Computed values

Task: estimate the HSE result for a near-interfacial As-centered dangling bond in Al2O3-on-In0.5Ga0.5As(110) (back-bond atoms: 2 Ga, 1 In) (0.6 Å into the In0.5Ga0.5As from interface 1, the upper (110) face of In0.5Ga0.5As against Al2O3, Fermi level at the VBM of In0.5Ga0.5As, against H2 molecules) (remark: one site in one model; the defect moves or rebonds away from this site; not checked against measurements).
Answer: formation energy of the charge state -1 defect from the hydrogen-passivated site -0.16 eV

Q: What does r²SCAN give for a Si dangling bond (backed by three Si, a centre of the Pb family) near the interface of SiO2/Si(110) (1.0 Å into the Si from interface 1, Fermi level at the VBM of Si, against H2 molecules) (remark: one site in one model; not checked against measurements)?
A: The formation energy of the charge state +1 defect from the hydrogen-passivated site is 1.24 eV, the formation energy of the charge state 0 defect from the hydrogen-passivated site is 1.12 eV and the formation energy of the charge state -1 defect from the hydrogen-passivated site is 1.78 eV.

Task: estimate the HISS result for an N dangling bond bonded to two Ga and one Al, close to the interface of Si3N4 on polar Al0.25Ga0.75N faces (d = 1.0 Å into Al0.25Ga0.75N from interface #2, Al0.25Ga0.75N(000-1) (N face)–Si3N4, εF at VBM(Al0.25Ga0.75N), ref. H2 molecule) (remark: one site in one model; the defect moves or rebonds away from this site; not checked against measurements).
Answer: formation energy of the charge state +1 defect from the hydrogen-passivated site -0.25 eV and formation energy of the charge state -1 defect from the hydrogen-passivated site 3.63 eV